Zr2SiAsTe2 (P-4m2), +2.25% biaxial strain in the (001) plane / r2SCAN+D3(BJ) / density of states within about 0.2 eV of the Fermi level: 0.221 states/eV per atom / energy relative to the unstrained cell: 12.47 meV/atom / mean in-plane stress, positive in tension: 3.722 GPa
cubic BaFeO3, +1.2% biaxial strain in the (111) plane / r2SCAN+SOC / density of states within about 0.2 eV of the Fermi level: 0.142 states/eV per atom / largest spin moment on one atom: 3.472 μB / largest orbital moment on one atom, in size: 0.015 μB
Sr3InO (Pm-3m) / v2-sregTM / density of states within about 0.2 eV of the Fermi level: 0.926 states/eV per atom
LaPt2Al (R-3m) / vdW-DF2 / density of states within about 0.2 eV of the Fermi level: 0.616 states/eV per atom / mean Fermi velocity: 4.964 10⁵ m/s
LaMn2Ga2 (I4/mmm) / WC (remark: not the ground state) / density of states within about 0.2 eV of the Fermi level: 1.045 states/eV per atom / spin polarisation near the Fermi level: -15.59 % / largest spin moment on one atom: 3.238 μB
ordered Sn0.5Ge0.25Si0.25 (P3m1) / HSE06 hybrid DFT / density of states within about 0.2 eV of the Fermi level: 0.146 states/eV per atom
ReCrB2 (Amm2) / r2SCAN meta-GGA / density of states within about 0.2 eV of the Fermi level: 0.569 states/eV per atom / mean Fermi velocity: 4.473 10⁵ m/s
WIr4Al5 (P4/mmm) / r2SCAN+rVV10 / density of states within about 0.2 eV of the Fermi level: 0.381 states/eV per atom
Sc2Ag2C (R-3m) / vdW-DF2 / density of states within about 0.2 eV of the Fermi level: 0.453 states/eV per atom
Ta2W2Cu (I4/mmm) / LDA (VWN) / density of states within about 0.2 eV of the Fermi level: 0.631 states/eV per atom
CaZrB4 (P6/mmm) / DFT (PBEsol) / density of states within about 0.2 eV of the Fermi level: 0.281 states/eV per atom / shear modulus (Hill average): 163.7 GPa / Young's modulus (Hill average): 374.0 GPa / elastic constant C11: 442.4 GPa / elastic constant C12: 47.84 GPa / elastic constant C13: 63.66 GPa
Ti4GaSi (I422) / HISS / density of states within about 0.2 eV of the Fermi level: 0.430 states/eV per atom